InGaZnO4 with an amorphous structure, In atom (neighbours O at 2.02, 2.08, 2.10, 2.10 and 2.36 Å; nearest metal Ga at 3.20 Å; 3.57 Å from the defect) at interstitial H (charge 0; as H on metal; nearest metals Zn at 1.7 Å, Zn at 1.7 Å, Ga at 3.1 Å, Ga at 3.2 Å and Zn at 3.4 Å) | HSE06 on r2SCAN geometries (remark: a learned potential made the glass; the structure isn't a minimum in HSE06; this method's Ga and In couplings were 30 to 70% too small in two measured radicals; the isotropic part lacks core polarization; this form is never the stable one in HSE06) | isotropic hyperfine constant A_iso of ¹¹⁵In: -19.7 MHz | principal hyperfine parameter Aii of ¹¹⁵In (smallest in magnitude): -19.4 MHz | ¹¹⁵In hyperfine interaction along the principal axis of second-strongest coupling: -19.4 MHz | ¹¹⁵In hyperfine interaction along the principal axis of strongest coupling: -20.4 MHz